the reaction SiBr2I* → SiBrI* + Br* on Si-terminated Mo3Si(110) by optB88-vdW//rev-vdW-DF2 (remark: not checked against measurements) -> ΔE_rxn (species adsorbed separately) 0.10 eV
surface reaction CH3CH2CH2_ads → CH3CH2CH_ads + H_ads on single-crystal Ir(111) by r2SCAN+rVV10//rev-vdW-DF2 (remark: not checked against measurements) -> ΔE_rxn (species adsorbed separately) -0.32 eV
the reaction SiCl3I* → SiCl3* + I* on Si-terminated NbSi2(10-12) by RPBE//rev-vdW-DF2 (remark: not checked against measurements) -> ΔE_rxn (species adsorbed separately) -0.96 eV
HfO2 glass, reaction Hf-O + H2 → Hf-H + H-O of one molecule with one Hf-O bond, at one 2.2 Å bond picked as typical, with the attacked Hf bonded to 8 O, and the leaving O to 3 Hf at angles of 103° and 144° to the bond by rev-vdW-DF2 on r2SCAN+rVV10 geometries (remark: the same calculation in r2SCAN+rVV10 missed its lab check on reaction energies; a learned potential made the glass; other bonds change too; the search is unsure in glasses with a metal; the attacked bond doesn't fully break) -> ΔE_r with respect to the isolated gas molecule and the empty glass host (exothermic if < 0) 2.14 eV
reaction dmap* + O* → CH3N(CH2)CH2CH(CH3)O* + OH* on Ni(111), dmap: 1-dimethylamino-2-propoxide by rev-vdW-DF2 (remark: not checked against measurements) -> ΔE_rxn (species adsorbed separately) 0.26 eV
amorphous TiO2 surface with an OH density of 4.1 nm⁻², reaction O-H* + Ru(C6H6)(chd) → O-Ru(C6H6)(chd·H)* (Ru(C6H6)(chd) = (benzene)(1,3-cyclohexadiene)ruthenium), 1.46 nm² cell by rev-vdW-DF2//r2SCAN+rVV10 (remark: not checked against measurements; one patch of a glass that a learned potential made) -> energy of the adsorbed products relative to the separated reactants -1.27 eV
splitting of CCHC(CC)CHCHCC* into co-products CCHCCHCHCC* and C2* on the (0001) face of ruthenium by r2SCAN+rVV10//rev-vdW-DF2 (remark: not checked against measurements) -> ΔE_rxn (species adsorbed separately) 0.03 eV
reaction WH2Cp2* → WH2(Cp)* + (Cp)* on W(110) by rev-vdW-DF2 (remark: this method puts whole depositions too far uphill) -> ΔE_rxn (species adsorbed separately) -0.29 eV
amorphous SiO2 with 4.1 OH per nm², reaction O-H* + Ru(acac)3 → O-Ru(acac)2* + Hacac (Ru(acac)3 = tris(acetylacetonato)ruthenium) at a full inhibitor layer of acetic acid (bound by AcOH + OH* → C2H3O2* + H2O; 3.4 per nm²), less one molecule per cell,, 1.45 nm² cell by optB88-vdW//r2SCAN+rVV10 (remark: not checked against measurements; one patch of a glass that a learned potential made; the slab has a lower form) -> energy of the adsorbed products relative to the separated reactants -0.77 eV, reaction energy between isolated reactants and isolated products -0.07 eV
surface reaction CHCHCHCHCCC_ads → CCHCHCHCCC_ads + H_ads on single-crystal Mo(110) by RPBE//rev-vdW-DF2 (remark: not checked against measurements) -> ΔE_rxn (species adsorbed separately) -0.44 eV
dissociation of adsorbed CH3OH into adsorbed CH3O and H on the Ni/Si-terminated NiSi(111) surface by optB88-vdW//rev-vdW-DF2 (remark: not checked against measurements) -> ΔE_rxn (species adsorbed separately) -1.41 eV
the reaction cyclo[CH(Si)CHCHCHCH]* → (Cp)* + Si* on Si-terminated PtSi(011) (axes b < a < c) by rev-vdW-DF2 (remark: not checked against measurements) -> ΔE_rxn (species adsorbed separately) 0.30 eV
surface decomposition of SiBr2I* to SiBr2* + I* on the Si termination of TiSi2(111) in the C54 phase by RPBE//rev-vdW-DF2 (remark: not checked against measurements) -> ΔE_rxn (species adsorbed separately) -0.19 eV
the reaction Ni(iPr-amd)2* → Ni(iPr-amd)* + iPr-amd* on Al/Ni-terminated NiAl(110), iPr-amd: N,N'-diisopropylacetamidinate by optB88-vdW//rev-vdW-DF2 (remark: this method puts whole depositions too far uphill) -> ΔE_rxn (species adsorbed separately) -1.35 eV
surface reaction SiCl(CH3)2_ads → Si(CH3)2_ads + Cl_ads on single-crystal Cu(111) by RPBE//rev-vdW-DF2 (remark: not checked against measurements) -> ΔE_rxn (species adsorbed separately) 0.23 eV
reaction CoCp(CO)2* → CoCp(CO)* + CO* on Al/Co-terminated CoAl(110) by optB88-vdW//rev-vdW-DF2 (remark: this method puts whole depositions too far uphill; the program warned about an electronic state) -> ΔE_rxn (species adsorbed separately) -0.72 eV